Computed values

* wurtzite Al0.67Sc0.33N with Ga on 25% of the cation sites, stress-free, one quasi-random Al20Sc16Ga12N48 cell, uniform polarization reversal through the layered hexagonal structure: GGA-PBEsol half of the polarisation reversal 2P_s along the c-axis 113.3 μC/cm²
* wurtzite GaN with Sc on 8.33% of the cation sites, (0001) film at -1% biaxial strain, one quasi-random Ga44Sc4N48 cell, uniform polarization reversal through the layered hexagonal structure: DFT-LDA half of the polarisation reversal 2P_s along the c-axis 137.1 μC/cm²
* wurtzite Al0.83Sc0.17N with Gd on 12.5% of the cation sites, stress-free, one quasi-random Al34Sc8Gd6N48 cell, uniform polarization reversal through the layered hexagonal structure: r²SCAN+rVV10 half of the polarisation reversal 2P_s along the c-axis 111.6 μC/cm², mean displacement of the anion sublattice relative to the cation sublattice 1.099 Å, effective charge of an anion over its travel -3.00 e
* wurtzite AlN with Sc on 8.33% of the cation sites, (0001) film at +1% biaxial strain, one quasi-random Al44Sc4N48 cell, uniform polarization reversal through the layered hexagonal structure: r²SCAN+rVV10 half of the polarisation reversal 2P_s along the c-axis 124.2 μC/cm², mean displacement of the anion sublattice relative to the cation sublattice 1.113 Å, effective charge of an anion over its travel -3.01 e